| Formula | Space group | System | Functional | Calculated band gap [eV] |
|---|---|---|---|---|
| YGaN₂ | #156 | +2.4% (0001) biaxial strain, out-of-plane dimension fixed | DFT-PBE | 0.7 |